Computed values

1. Co6Mg3Al2Si (Immm): r2SCAN+rVV10 density of electronic states g(E) within roughly 0.4 eV on either side of the Fermi level 0.416 states/eV per atom, excess enthalpy over a mechanical mixture of Fm-3m Co2MgSi and Fm-3m Co2MgAl -21.23 meV atom⁻¹
2. Ba2Pd3In (R-3m), Pd_{In} (q = 0) center, supercell size: 24 atoms: LDA density of electronic states g(E) within roughly 0.4 eV on either side of the Fermi level 0.439 states/eV per atom